ordered Pd₂Ge₀.₅Si₀.₅ in P4/mmm, #123 | r2SCAN meta-GGA | heat of formation -0.5 eV per atom
Nb1 Ni6 Ti5 in Immm, #71 | r2SCAN meta-GGA | heat of formation -0.4 eV per atom
Al4 As1 Bi6 In3 in R3m, #160 | r2SCAN meta-GGA | heat of formation -0.1 eV per atom
Pt4Ag2InGa in P4/mmm | DFT-LDA (remark: doubtful: it includes the strain energy of another functional's geometry) | heat of formation -0.3 eV per atom